{"compound": "4H-SiC", "space_group": "P63mc", "system": "Nb on Si's site, 4H polytype, charge -1, spin 1, on the quasi-cubic site of Si, about C3v symmetry, nucleus: C with 4 Si at 1.88 Å, 4.24 Å from the atom with the most spin, mean of 6 alike", "method": "r²SCAN on HSE06 geometries", "spin density integrated over the atom's Voronoi cell [electrons]": 0.009}
{"compound": "monoclinic HfO₂", "space_group": "P2₁/c", "system": "Al-Ta pair (Al(Hf)–Ta(Hf)), charge -1, spin 1/2, about C1 symmetry, nucleus: Hf with 7 O at 2.03 to 2.25 Å, 3.38 Å from the atom with the most spin", "method": "DD-PBE0 on HSE06 geometries", "spin density integrated over the atom's Voronoi cell [electrons]": 0.006}